DFT results

| Compound | Space group | Case | Method | Result |
|---|---|---|---|---|
| tetragonal Sc4ZrAu5 intermetallic | P4/m | - | r2SCAN meta-GGA | shear modulus 31 GPa; Young's modulus 85 GPa |
| orthorhombic ScSbO4 | Cmmm | - | r2SCAN meta-GGA | formation energy -2.55 eV per atom |
| tetragonal cesium lithium zinc telluride (CsLiZn2Te3) | P42/mmc | - | r2SCAN meta-GGA | electronic permittivity by r2SCAN 6.13 |
| orthorhombic aluminum germanide (Al3Ge) | Cmcm | - | r2SCAN meta-GGA | spin polarisation of the current, negative for the minority spin 0.00 %; lowest plasma frequency of any direction 1.28 eV; highest plasma frequency of any direction 8.21 eV; resistivity times mean free path 12.5 10⁻¹⁶ Ω m²; resistivity times mean free path, along the best axis 7.9 10⁻¹⁶ Ω m²; resistivity times mean free path, along the worst axis 160.2 10⁻¹⁶ Ω m² |
| CdZn2Se2Br2 | P-4m2 | - | r2SCAN meta-GGA | volume 27.8 Å³ per atom |
| CaNbO2F | Pbcm | - | r2SCAN meta-GGA | volume 12.7 Å³ per atom |
| orthorhombic SiB2O5 | P212121 | - | HSE06 hybrid DFT | calculated least direct gap 8.36 eV |
| TaCoZn2 | Fm-3m | (100) surface | r2SCAN meta-GGA | surface energy 0.95 J/m² |
| orthorhombic calcium tin sulfide (CaSn2S4) | Cmmm | - | r²SCAN+rVV10 | width of the hyperbolic range of photon energy 0.17 eV; chroma C* 15; lightness L* 59; redness a* 8; yellowness b* -12; least plasma energy over polarisations 3.65 eV |
| triclinic Zr2TiS3Cl3 | P-1 | - | r²SCAN+rVV10 | largest atomic moment 0.91 μB; magnetisation 0.00 T; size of the spin polarisation at Fermi level 0.00 %; lead of parallel spins over the best other order -68 meV per magnetic atom |
| tetragonal zinc beryllium telluride (ZnBe4Te5) | I-4m2 | - | HSE06 hybrid DFT | calculated least direct gap 2.63 eV |
| ScBi2 | P4/nmm | - | r2SCAN meta-GGA | density 9.17 g/cm³; energy above competing phases 210 meV/atom; cohesive energy 3.22 eV/atom; states at Fermi level 0.63 per eV per atom |
| Ag4Cl | Cmcm | - | r²SCAN, from the optical spectrum | plasma energy of the free electrons 4.32 eV |
| orthorhombic strontium magnesium arsenide (Sr2MgAs2) | Cmc21 | - | HSEsol | volume 28.1 Å³ per atom |
| triclinic TlNbI2Br4 | P1 | - | r²SCAN+rVV10 | bulk modulus 12 GPa |
| MgCdGeO4 | P4122 | - | HSE06 hybrid DFT | net magnetic moment 0.00 μB per atom |